With DFT (PBEsol), we obtain for YSc₂S₃ (space group P3̄m1) a bulk modulus B of 107 GPa.

With DFT (PBEsol), we obtain for Hf₂ZrSe₅S (space group Cm) a bulk modulus B of 47 GPa.

With MACE-MPA-0+D3(BJ) (machine-learned potential), we obtain for Cs2PbZn2Te4 (space group C2/m) a bulk modulus B of 21 GPa.

Calculations on MgAgP (space group P4/nmm) with PET-MAD-S 1.6 (machine-learned potential) yield a bulk modulus B of 84 GPa.

Calculations on RbLiI₂ (space group Cmcm) with DFT (PBEsol) yield a bulk modulus B of 13 GPa.

With CAM-B3LYP+SOC, we obtain for Na₂TiTeO₆ (space group R3̄) a bulk modulus B of 172 GPa.

With hybrid DFT (HSE06), we obtain for RbNaAuBi (space group Ama2) a bulk modulus B of 17 GPa.

With DFT (PBEsol), we obtain for Cu₃Sc₂AlO₆ (space group C2/m) a bulk modulus B of 157 GPa.